Computed values

DFT (r2SCAN) gives monoclinic Mg7Zn5 (C2/m, #12) a modulus of rigidity (G) of 24.1 GPa, a Young's modulus of 62.6 GPa, a Poisson's ratio ν of 0.30, a ρ_calc of 3.74 g cm⁻³, an inverse volume compressibility of 51.7 GPa and a universal elastic anisotropy index of 0.99.
r²SCAN+U predicts that tetragonal FFeMoO4 (P4/nmm, #129) has a modulus of rigidity (G) of 46.1 GPa, a Young's modulus of 120 GPa, a Poisson's ratio ν of 0.30, a ρ_calc of 4.11 g cm⁻³, an inverse volume compressibility of 97.6 GPa and a universal elastic anisotropy index of 0.61.
DFT (r2SCAN) predicts that PdPtAgSb (F-43m) has a modulus of rigidity (G) of 23.1 GPa, a Young's modulus of 65.8 GPa, a Poisson's ratio ν of 0.43, a ρ_calc of 12.8 g cm⁻³, an inverse volume compressibility of 147 GPa and a universal elastic anisotropy index of 5.1.
DFT (r2SCAN) predicts that orthorhombic Al3Pt5 (Cmmm, #65) has a modulus of rigidity (G) of 80.5 GPa, a Young's modulus of 216 GPa, a Poisson's ratio ν of 0.34, a ρ_calc of 15.1 g cm⁻³, an inverse volume compressibility of 223 GPa and a universal elastic anisotropy index of 0.46. In experiments on Al3Pt5 (Pbam), the density is 15.342 g/cm³ (X-ray).
DFT (r2SCAN) gives trigonal AgIO6Pd (P-31c, #163) a modulus of rigidity (G) of 32.2 GPa, a Young's modulus of 86.4 GPa, a Poisson's ratio ν of 0.34, a ρ_calc of 6.20 g cm⁻³, an inverse volume compressibility of 72.9 GPa and a universal elastic anisotropy index of 2.6.
DFT (r2SCAN) gives orthorhombic B2HfNi5 (Immm, #71) a modulus of rigidity (G) of 117 GPa, a Young's modulus of 303 GPa, a Poisson's ratio ν of 0.29, a ρ_calc of 9.93 g cm⁻³, an inverse volume compressibility of 244 GPa and a universal elastic anisotropy index of 0.74.
DFT (r2SCAN) gives tetragonal As2Hf2Zr (P4/mbm, #127) a modulus of rigidity (G) of 74.7 GPa, a Young's modulus of 190 GPa, a Poisson's ratio ν of 0.27, a ρ_calc of 10.5 g cm⁻³, an inverse volume compressibility of 140 GPa and a universal elastic anisotropy index of 0.26.
DFT (r2SCAN) gives tetragonal Er2Ni2Sn (P4/mbm, #127) a modulus of rigidity (G) of 39.9 GPa, a Young's modulus of 105 GPa, a Poisson's ratio ν of 0.32, a ρ_calc of 9.98 g cm⁻³, an inverse volume compressibility of 98.0 GPa and a universal elastic anisotropy index of 0.41.